A Br_O center (site 1 of 2) in Al2O3 [Pbcn] (1 out of 24) was studied in mBEEF, where its net spin moment of the cell equals 0.999 μB and its largest spin moment on one atom equals 0.098 μB.
PbSnSSe [Pm] was studied in HSE06, where its calculated widest gap near the Fermi level equals 1.046 eV and its calculated gap between filled and empty levels equals 1.046 eV.
Within r2SCAN, a (110) film of MgSc2Ir (about 9 Å thick (on the ordered crystal's own axes), with Rh for the outermost Ir) is found to have a density of states within about 0.2 eV of the Fermi level of 0.820 states/eV per atom.
An As_S center (site 1 of 4) in hexagonal ZnIn2S4 [P-3m1] (1 out of 24) was studied in HSE06+D3(BJ), where its calculated gap between filled and empty levels equals 0.000 eV.
A neutral Ca_La center in Ca2La2Ru [P4/mmm] (relative to the pure elements, supercell of 30 atoms) was studied in PET-MAD-S 1.6 (machine-learned potential), where its formation energy equals 0.4 eV.
Cd3Hg2S4Te(100) [Imm2] (d_slab = 8.5 Å) was studied in vdW-DF2, where its ionization potential equals 5.6 eV.
Fe2RhAu(100) [I4/mmm] (d_slab = 7.6 Å) was studied in AM05, where its net magnetic moment equals 1.7 μB per atom.
A neutral Pd vacancy (4-fold site) in Ba2Pd3AgIn4 [C222] (30-atom cell) was studied in r2SCAN, where its mean outward shift of the defect site's first shell of neighbours equals 0.023 Å and its largest shift of a host atom equals 0.144 Å.